Crystal	Symmetry	Theory	Remark	Result
diholmium tritelluride (Ho2Te3)	Fddd	an independent-particle absorption spectrum (r2SCAN+rVV10, shifted to HSE06's gap)	4f levels left out	calculated height of the onset of absorption above the band gap 0.95 eV; birefringence at 589 nm 0.088; refractive index at 589 nm 3.70
Ag2Mg5Sb4	I-4	r²SCAN	-	bulk modulus 44 GPa
As4CoFe3	Pm	r²SCAN	the magnetic order is undecided	largest atomic moment 2.24 μB; magnetisation 0.00 T; size of the spin polarisation at Fermi level 0.00 %; lead of parallel spins over the best other order -109 meV per magnetic atom
BrCsNa8	R3m	r²SCAN	-	phonon-limited resistivity at 300 K 13.1 μΩ cm